Simulation summary

PBE+D3(BJ) predicts that Ge substituting for In in InGa3Se2S2 (P3m1) (1 in 4) (remark: doubtful: the moment doesn't fit the electron count, so bands are partly filled on this k-mesh) has a net spin magnetic moment per cell of 0.718 Bohr magnetons and a maximum local spin moment of 0.078 Bohr magnetons.
PBEsol gives Sb(Ti) in tetragonal ordered Hf0.25Zr0.5Ti0.25O2 (I-4) (1 in 4) a net spin magnetic moment per cell of 0.999 Bohr magnetons and a maximum local spin moment of 0.237 Bohr magnetons.
PBE predicts that N(O) (site 2 of 4) in monoclinic AlNbO4 (1 in 32) has a net spin magnetic moment per cell of 1 Bohr magnetons and a maximum local spin moment of 0.535 Bohr magnetons.
PBEsol gives neutral Vac(Sn) (site 1 of 3) in trigonal ordered Sn0.375Ge0.625 (P3m1) (32-atom cell) (remark: doubtful) a net spin magnetic moment per cell of 0.000 Bohr magnetons.
r2SCAN predicts that C substituting for N (site 2 of 2) in AlSc2N3 (Immm) (16.7% C) (remark: doubtful: the moment doesn't fit the electron count, so bands are partly filled on this k-mesh) has a net spin magnetic moment per cell of 0.571 Bohr magnetons and a maximum local spin moment of 0.175 Bohr magnetons.
PBEsol gives neutral Vac(H) in cubic Sr2FeH6 (Fm-3m) (36-atom cell) a net spin magnetic moment per cell of 1 Bohr magnetons and a maximum local spin moment of 0.605 Bohr magnetons.
PBE gives Pb substituting for Bi in Bi2Ti4O11 (C2/m) (1 in 4) (remark: doubtful) a net spin magnetic moment per cell of 0.333 Bohr magnetons and a maximum local spin moment of 0.043 Bohr magnetons.
PBE+D3(BJ) predicts that Te(I) (next to 2 Cd) in tetragonal ordered Cd0.5Hg0.5I2 (P-4m2) (25% Te) (remark: doubtful) has a net spin magnetic moment per cell of 0.327 Bohr magnetons and a maximum local spin moment of 0.155 Bohr magnetons.